DFT results

Compound, Case, Theory, Remark, Energy of the heaped or upright form less the flat-lying form [eV]
Mo_2 supported on α-cristobalite SiO2(101) at a surface NH2 coverage of 4.9 nm⁻², unreacted on the surface, rev-vdW-DF2, "the same calculation in r2SCAN+rVV10 missed its lab check; may include a change of the surface itself; the surface is metastable, as it has a lower form", -0.03
Co_6/O-TiN(111) (full O layer on the next N sites), unreacted on the surface, r²SCAN+rVV10, this method missed its lab check; an idealized termination, -0.51
In_4 cluster adsorbed on Cu(100), unreacted on the surface, PBEsol, the same calculation in r2SCAN+rVV10 missed its lab check, 0.80
6-atom Ir cluster on a free-standing MoS2 monolayer with 1/16 of the top-layer S atoms removed, unreacted on the surface, PBEsol, the same calculation in r2SCAN+rVV10 missed its lab check; the flat form isn't level, -1.47